Compound & Case & Theory & Remark & Isotropic ¹³⁹La hyperfine coupling a [MHz] & Axial ¹³⁹La hyperfine coupling b (A∥ = a + 2b) [MHz] \\
\hline
hexagonal lanthanum(III) oxide & point defect $\mathrm{Zn_{La}}$, charge +1, spin 1, about Cs symmetry, nucleus: La with 7 O at 2.34 to 2.80 Å, 2.76 Å from the atom with the most spin, mean of 2 alike & PBEsol on HSE06 geometries & a lower, rearranged state exists; the isotropic part lacks core polarization & -8.53 & 1.27 \\